{"formula": "Si–H bond cleavage in the silicon cluster model Si(SiH₃)₃-H by NH₂O⁻ in aqueous solution", "case": "1 M etchant, 3 more waters treated explicitly, associative channel", "xc": "LC-ωPBE-D3(BJ)/SMD//B3LYP-D4", "remark": "this method missed its lab check", "ΔG_RC relative to isolated reactants (T = 25 °C) [kJ/mol]": 30.6, "activation free energy from the separated reactants to the first transition state (Si–O bond formation) at 25 °C [kJ/mol]": 36.9, "Gibbs energy of the addition intermediate at 25 °C measured from the isolated reactants [kJ/mol]": 21.3, "Gibbs free energy of TS2 (Si–H bond cleavage with H transfer) relative to the separated reactants at 25 °C [kJ/mol]": 81.4, "ΔG(separated reactants → product complex) at 25 °C [kJ/mol]": -19.3}
{"formula": "amorphous SiCN:H with a hydrogen content of 39 at.% (simulation cell Si₃₆N₂₂C₂₈H₅₄)", "case": "reaction Si-CH3 + H2S → Si-SH + CH4 of one molecule with one Si-CH3 bond, lowest-lying among such bonds considered", "xc": "PBE0-D3(BJ) on r2SCAN+rVV10 geometries", "remark": "the same calculation in r2SCAN+rVV10 missed its lab check on reaction energies; the glass is a bond-switching model", "net reaction energy (zero at infinitely separated molecule and glass, byproduct evolved as free gas, exothermic negative) [eV]": -1.07}
{"formula": "amorphous InGaZnO₄", "case": "O atom (bonded to 1 Ga and 2 Zn; 3.81 Å from the defect) at interstitial H (charge +1; as a hydroxyl; nearest metals In at 2.4 Å, Zn at 2.5 Å, Zn at 2.6 Å, In at 2.6 Å and Ga at 2.7 Å)", "xc": "LAK on r2SCAN geometries", "remark": "such values missed their lab check; a learned potential made the glass; the sign means little, as η is near 1", "C_Q (e²qQ/h) of ¹⁷O [MHz]": 2.24}
{"formula": "Σ13 (431)[-111] symmetric tilt grain boundary in diamond-cubic C", "xc": "r2SCAN meta-GGA", "remark": "not checked against measurements", "ideal work of separation [J/m²]": 7.19}